- ZrCl$_4$ adsorption complex on OH-covered amorphous InGaZnO$_4$, with 6.9 OH groups/nm², coverage 0.86 × 10¹⁴ cm⁻², molecular state: ωB97M-V//r2SCAN+rVV10 (remark: not checked against measurements; one small patch, and a learned potential made the glass; the surface is metastable, as it has a lower form; a bond of the surface opens) adsorption energy (negative if bound) -3.09 eV
- diamond cubic Si [Fd-3m], C on Si's site next to a vacancy of Si, in its lowest form at each charge: r2SCAN (remark: the spin is unsure) transition level above valence band (0/-1) 0.42 eV, pressure coefficient of the transition level's height above the valence band (0/-1) -17 meV/GPa, pressure coefficient of the transition level's depth below the conduction band (0/-1) -1 meV/GPa
- adsorbed HN(CH$_3$)$_2$ on ε-TaN(10$\bar{1}$1) (N termination): rev-vdW-DF2 (remark: this method missed its lab check) adsorption energy (negative if bound) -1.92 eV, formation energy (against CH4(g), NH3(g) and H2(g)) -0.03 eV
- gaseous SiH2(OSiH3)⁻, singlet, anion of: dihydrido(siloxo)silicon: ωB97X-D3(BJ) Hirshfeld charge on the central Si atom -0.23 e, Hirshfeld charge on each lone H on the central Si -0.16 e, Hirshfeld charge on the siloxo ligand -0.45 e